First-principles data

In4SiS4 (space group Cc), +1% uniaxial strain along [010] | DFT (PBEsol) | d_max from In to its first coordination shell: 3.646 Å | mean transverse strain ε_trans: -0.365 %
tetragonal SnGe2SiS8 (space group P-4) | DFT (PBEsol) | strong-absorption onset (α = 10 μm⁻¹): 2.692 eV | reflectivity at 589 nm: 24.79 % | n(589 nm): 2.984 | k at 589 nm: 0.000 | n(193 nm): 2.211 | k at 193 nm: 1.816
tetragonal Nb4CrMoB4 (space group P4/m), lattice parameters set to Nb4CrCuB4 values | HSE06 hybrid DFT | density of electronic states g(E) within roughly 0.2 eV on either side of the Fermi level: 0.259 states/eV per atom | Voigt–Reuss–Hill shear modulus: 220.3 GPa | E_VRH: 537.6 GPa | elastic tensor component C11: 644.0 GPa | elastic tensor component C12: 156.1 GPa | elastic tensor component C13: 180.6 GPa
tetragonal Fe4RhPd2Ni (space group P4/mmm) | MACE-MPA-0 (machine-learned potential) (remark: without LO-TO splitting) | highest Γ-point phonon frequency: 218 cm⁻¹
orthorhombic ZrTiSi3 (space group Cmmm) | HSE03 | calculated electronic band gap: 0.00 eV
Ru7Co (space group Fm-3m), +1.6% biaxial strain in the (001) plane, other dimensions held | HSE12 | calculated electronic band gap: 0.00 eV
triclinic WSBr4 (space group P-1) | DFT-LDA | m_e*: 2.68 mₑ
monoclinic Ca3Cd2Ge4 (space group C2/m), lattice parameters set to Ca3In2Ge4 values | r2SCAN meta-GGA | calculated electronic band gap: 0.00 eV